Computed values

CsMoCl6 in R-3m by GGA-PBEsol → density 3.18 g/cm³, states at Fermi level 0.99 per eV per atom